First-principles data

With PET-OMAD-S (machine-learned potential), we obtain for Mo2WAl [Fm-3m] a longitudinal wave speed cL in a polycrystal of 5.117 km s⁻¹, an aggregate shear-wave velocity VS of 2.086 km s⁻¹ and a Debye temperature from elastic constants of 283.9 K.
With PET-OMat-S (machine-learned potential), we obtain for ZrTa3B4 [Pmm2] an isotropic shear modulus μ (Hill approximation) of 187.0 GPa, a Young's modulus (Voigt–Reuss–Hill average) of 447.9 GPa, a Voigt-Reuss-Hill Poisson ratio ν_VRH of 0.198, a longitudinal wave speed cL in a polycrystal of 6.470 km s⁻¹, an aggregate shear-wave velocity VS of 3.971 km s⁻¹ and a Debye temperature from elastic constants of 572.3 K.
With DFT-HSE06, we obtain for Hf4ZnO2S [P-6m2] a computed energy band gap of 0.00 eV.
Calculations on V2AlC MAX phase [P63/mmc] (under uniaxial strain of -1% in the [11-20] direction) with DFT-HSE06 yield an electronic DOS in a window of about ±0.2 eV centered on the Fermi energy of 0.416 states/eV per atom, an energy relative to the unstrained structure of 1.134 meV per atom and a uniaxial stress (+ tensile, − compressive) of -3.148 GPa.
Calculations on CsRbAuSb [P21/m] with DFT-r2SCAN (remark: without LO-TO splitting) yield a top zone-centre optical mode of 174 cm-1.
Calculations on Sc2GaAlN4 [P4/mmm] with PET-OMat-S+D3(BJ) (machine-learned potential) yield a bulk modulus of 209 GPa.
With mBJ, we obtain for Sc2InGaN4 [P2/m] ((001) plane strained biaxially by +2.4%, remaining dimensions unchanged) a computed smallest direct gap of 2.714 eV.
Calculations on Sn2InN [R-3m] with DFT-r2SCAN yield an electronic DOS in a window of about ±0.2 eV centered on the Fermi energy of 0.300 states/eV per atom and an average electron speed at the Fermi level of 10.87 10⁵ m/s.
Calculations on HfPt2Au [P4/mmm] with DFT-r2SCAN yield an average volume per atom of 16.8 Å^3/atom.
With PET-OMat-S+D3(BJ) (machine-learned potential), we obtain for RbIrSe2 [R-3m] (remark: without LO-TO splitting) a top zone-centre optical mode of 216 cm-1.
With DFT (LDA), we obtain for ScRuGe [P-62m] (remark: doubtful: it includes the strain energy of another functional's geometry) a formation energy per atom of -0.82 eV/atom.
With rVV10, we obtain for Re3S3Se2Te [P3m1] a magnetization M of 0.10 μ_B/atom.